DFT results

r2SCAN+rVV10 predicts that non-crystalline SnMgSiOx (Sn:Mg:Si = 66:25:9) (remark: a learned potential made the glass) has a phonon heat capacity Cv(100 K) in the harmonic approximation of 0.171 J g⁻¹ K⁻¹, a phonon heat capacity Cv(150 K) in the harmonic approximation of 0.265 J g⁻¹ K⁻¹, a phonon heat capacity Cv(200 K) in the harmonic approximation of 0.340 J g⁻¹ K⁻¹, a phonon heat capacity Cv(250 K) in the harmonic approximation of 0.396 J g⁻¹ K⁻¹, a phonon heat capacity Cv(300 K) in the harmonic approximation of 0.438 J g⁻¹ K⁻¹ and a phonon heat capacity Cv(400 K) in the harmonic approximation of 0.493 J g⁻¹ K⁻¹.

r2SCAN+rVV10 predicts that non-crystalline (Hf0.55Zr0.45)O2 (remark: a learned potential made the glass) has a phonon heat capacity Cv(100 K) in the harmonic approximation of 0.134 J g⁻¹ K⁻¹, a phonon heat capacity Cv(150 K) in the harmonic approximation of 0.204 J g⁻¹ K⁻¹, a phonon heat capacity Cv(200 K) in the harmonic approximation of 0.260 J g⁻¹ K⁻¹, a phonon heat capacity Cv(250 K) in the harmonic approximation of 0.301 J g⁻¹ K⁻¹, a phonon heat capacity Cv(300 K) in the harmonic approximation of 0.331 J g⁻¹ K⁻¹ and a phonon heat capacity Cv(400 K) in the harmonic approximation of 0.369 J g⁻¹ K⁻¹.

r2SCAN+rVV10 predicts that amorphous Ge42Ti27Nb19Hf12 oxide (remark: a learned potential made the glass) has a phonon heat capacity Cv(500 K) in the harmonic approximation of 0.577 J g⁻¹ K⁻¹ and a phonon heat capacity Cv(600 K) in the harmonic approximation of 0.600 J g⁻¹ K⁻¹.

r²SCAN predicts that a-Co–Fe–Zr–Si (49 at.% Co, 24 at.% Fe, 15 at.% Zr and 12 at.% Si) (remark: a learned potential made the glass) has a phonon heat capacity Cv(500 K) in the harmonic approximation of 0.407 J g⁻¹ K⁻¹ and a phonon heat capacity Cv(600 K) in the harmonic approximation of 0.411 J g⁻¹ K⁻¹.

r2SCAN+rVV10 predicts that amorphous As17Se58Te13S12 (remark: a learned potential made the glass) has a phonon heat capacity Cv(500 K) in the harmonic approximation of 0.310 J g⁻¹ K⁻¹ and a phonon heat capacity Cv(600 K) in the harmonic approximation of 0.312 J g⁻¹ K⁻¹.

r2SCAN+rVV10 predicts that non-crystalline SiLaZrOx (Si:La:Zr = 69:25:6) (remark: a learned potential made the glass) has a phonon heat capacity Cv(500 K) in the harmonic approximation of 0.658 J g⁻¹ K⁻¹ and a phonon heat capacity Cv(600 K) in the harmonic approximation of 0.694 J g⁻¹ K⁻¹.

r2SCAN+rVV10 gives non-crystalline TaBiSiOx (Ta:Bi:Si = 67:17:16) (remark: a learned potential made the glass) a phonon heat capacity Cv(500 K) in the harmonic approximation of 0.358 J g⁻¹ K⁻¹ and a phonon heat capacity Cv(600 K) in the harmonic approximation of 0.372 J g⁻¹ K⁻¹.

r2SCAN+rVV10 gives non-crystalline AlBSiOx (Al:B:Si = 57:35:8) (remark: a learned potential made the glass) a phonon heat capacity Cv(100 K) in the harmonic approximation of 0.252 J g⁻¹ K⁻¹, a phonon heat capacity Cv(150 K) in the harmonic approximation of 0.422 J g⁻¹ K⁻¹, a phonon heat capacity Cv(200 K) in the harmonic approximation of 0.574 J g⁻¹ K⁻¹, a phonon heat capacity Cv(250 K) in the harmonic approximation of 0.703 J g⁻¹ K⁻¹, a phonon heat capacity Cv(300 K) in the harmonic approximation of 0.809 J g⁻¹ K⁻¹ and a phonon heat capacity Cv(400 K) in the harmonic approximation of 0.967 J g⁻¹ K⁻¹.